## hydroxylated wurtzite ZnO(0001) with a bridging OH density of 5.6 × 10¹⁴ cm⁻², surface Zn atom (bonded to 3 O, and to N of the adsorbate; 1.1 Å below the adsorbate-free surface's top heavy atom) beside the adsorbed product of the step O-Sn(iPr)(NMe2)2* + H2O → O-Sn(iPr)(NMe2)(OH)* + HNMe2 (earlier: Sn(iPr)(NMe2)3 binds at O-H and loses NMe2 as HNMe2), 0.92 nm⁻² coverage
PBEsol ΔSCF on r²SCAN+rVV10 geometries results
remark: its lab check passed, but had no case like this; the slab has an unscreened polarization field; the slab's own field lowers the top's lines by roughly 0.2 eV against the substrate's; its calibration, in a metal, may not carry over; the product may have lower forms
Zn 2p3/2 BE (vs. E_vac of the adsorbate-free surface, one-point calibration to experiment): 1024.30 eV